## non-crystalline In–Ga–Zn oxide with [In]:[Ga]:[Zn] = 3:1:1, O atom (bonded to 4 In at 2.15 to 2.23 Å), defect-free, melt-quenched sample 4
r2SCAN with semicore states results
remark: such values missed their lab check; a learned potential made the glass
¹⁷O quadrupolar coupling constant C_Q: 1.97 MHz

## β-Si3N4(0001), surface coverage 6.0 NH2 nm⁻² and 6.0 NH nm⁻², reaction N-SiH2I* + NH3 → N-SiH2(NH2)* + HI (co-reactant's ligand exchange; following N-H* + SiH2I2 → N-SiH2I* + HI; the grafted Si is bonded to one NH of the surface), periodic surface cell, 1.50 nm²
RPBE//r2SCAN+rVV10 results
remark: not checked against measurements
adsorption energy prior to reaction, negative for binding: 0.00 eV
energy of the separated products relative to the separated reactants: 0.50 eV
energy of the adsorbed products relative to the separated reactants, before desorption: 0.11 eV
desorption energy of the volatile product: 0.39 eV

## interstitial H near the interface of Al2O3 on As-terminated In0.5Ga0.5As(001), 5.0 Å into the amorphous Al2O3 from interface 1, the upper As-terminated (001) face of In0.5Ga0.5As against Al2O3, bonded to 1 O at charge +1, bonded to 2 Al at charge -1
hybrid DFT (HSE06) results
remark: one site in one model; one charge is only metastable; its depth differs with its charge; this method missed its lab check
thermodynamic charge transition level ε(+1/-1) referenced to the In0.5Ga0.5As valence band maximum: -0.02 eV
CTL (+1/-1) depth below the In0.5Ga0.5As CBM: 0.54 eV
ε(+1/-1) − E_VBM, a-Al2O3: 3.84 eV
energy from the +1/-1 transition level up to the amorphous Al2O3 CBM: 1.59 eV

## beta-gallia [C2/m, No. 12], tellurium-on-oxygen substitution (Te_{O}), at the O site with 3 Ga neighbors (average distance 1.91 Å), spin moment 1 μB in the +5 charge state and 0 μB in the +4 charge state
HISS results
remark: it has rearranged away from the named sites; one charge is never the lowest (negative U); the same atoms are lower as another defect; an unsure charge correction; such barriers missed their lab check, and real ones can be far lower
height of the crossing point above the initial-state minimum in the configuration coordinate diagram, electron capture at q = +5: 1.64 eV
Marcus electron-capture barrier, q = +5: 0.91 eV

## IrIn3 [Pnma, No. 62], r²SCAN meta-GGA geometry, axes labelled b, a, c from longest to shortest
LAK + Boltzmann transport with a constant mean free path results
remark: the same calculation in r2SCAN missed its lab check
low-field ordinary Hall constant at 295 K for a field applied along the a direction (positive if hole-like): -0.258 ×10⁻¹⁰ m³/C
ordinary Hall effect (OHE) coefficient in a weak b-axis magnetic field at 295 K (negative for electrons): 2.23 ×10⁻¹⁰ m³/C
ordinary part of the weak-field Hall coefficient at 295 K for H//c (R_H < 0 if electron-like): 4.04 ×10⁻¹⁰ m³/C
orientationally averaged weak-field ordinary Hall coefficient at 295 K: 2.00 ×10⁻¹⁰ m³/C

## a free-standing (111) film of 5 cation layers cut from polar orthorhombic (Pca21) HfO2, polar axis c, with 6 H2O taken up on each face per 45 Å² cell
LDA on r2SCAN+rVV10 geometries results
remark: the same calculation in r2SCAN+rVV10 missed its lab check; includes the effect of the field from its faces' net charge
adsorption energy per H2O relative to the bare film (negative if favorable): -1.380 eV

## clean Ge(001)-(2×1) surface, reaction NH3(g) → NH2* + H* (dissociative adsorption) at neighbouring atoms of two dimers in one row (bare Ge and bare Ge), periodic surface cell, 2.56 nm²
transition-state theory on RPBE//r2SCAN+rVV10 results
remark: r2SCAN+rVV10 missed its lab check on barriers
base-10 logarithm of the per-site rate (s⁻¹, per free site) of barrier crossing from the gas at 1 Torr and 300 °C: -3.5
base-10 logarithm of the per-site rate (s⁻¹, per free site) of barrier crossing from the gas at 1 Torr and 400 °C: -2.7
base-10 logarithm of the per-site rate (s⁻¹, per free site) of barrier crossing from the gas at 1 Torr and 500 °C: -2.1
log10[k(300 °C)/s⁻¹], starting from the adsorbed state: 2.1
log10[k(400 °C)/s⁻¹], starting from the adsorbed state: 3.5
log10[k(500 °C)/s⁻¹], starting from the adsorbed state: 4.7

## reaction of adsorbed MoO(NH)Cl4 to form adsorbed MoO(HCl)NCl3 at the molybdenum/nitrogen-terminated (001) face of beta-phase Mo2N
harmonic transition-state theory on rev-vdW-DF2 results
remark: this method missed its lab check on barriers; the barrier may be too low, as DFT didn't follow the whole path
log₁₀ of the forward rate constant k_f (s⁻¹) at 200 °C: -1.0
log₁₀ of the forward rate constant k_f (s⁻¹) at 300 °C: 1.5
log₁₀ of the forward rate constant k_f (s⁻¹) at 400 °C: 3.3
decadic logarithm of the backward rate coefficient in s⁻¹ at 300 °C: 1.2

## an isolated pair of neutral Zn and Ru atoms, lowest electronic state found
scalar-relativistic r2SCAN results
HOMO energy at 0.7 Å: -4.71 eV
HOMO energy at 0.8 Å: -4.75 eV
HOMO energy at 0.9 Å: -4.80 eV
HOMO energy at 1 Å: -4.86 eV
HOMO energy at 1.1 Å: -4.95 eV
HOMO energy at 1.2 Å: -5.04 eV

## an extra Ga atom in amorphous Ta4N5, relaxed from the largest voids, mean over sites
RPBE on r2SCAN geometries results
remark: the same calculation in r2SCAN missed its lab check; a learned potential made the glass; the glass settled further at some sites; some hops end in hardly any well; other atoms move most in some hops; some hops don't start from their lowest state; single hops understate the barrier to diffusion
energy barrier of the most facile single hop: 1.05 eV
transition-state solution energy for the easiest hop, relative to bulk gallium: 2.41 eV

## gaseous IrO2(OH), name: hydroxodioxoiridium
binary-encounter-Bethe (BEB) theory on Hartree-Fock orbitals with an ωB97M-V threshold results
remark: not checked against measurements; its ionization threshold is unsure; Hartree-Fock's electronic state may differ from DFT's
electron-impact total ionization cross section (TICS) at 100 eV: 8.38 Å²
electron-impact total ionization cross section (TICS) at 200 eV: 7.35 Å²
electron-impact total ionization cross section (TICS) at 500 eV: 4.68 Å²
electron-impact total ionization cross section (TICS) at 1000 eV: 2.93 Å²

## a free-standing (112) film of 8 cation layers cut from tetragonal (P42/nmc) Hf0.5Zr0.5O2, indexed on a 3.6 × 3.6 × 5.2 Å cell, Hf and Zr in alternate planes, with 3 HF taken up on each face per 37 Å² cell
PBEsol on r2SCAN+rVV10 geometries results
remark: not checked against measurements; it may have no barrier to the lower form; rough, as the bare film leaves this phase; only metastable
adsorption energy per HF relative to the bare film (negative if favorable): -1.791 eV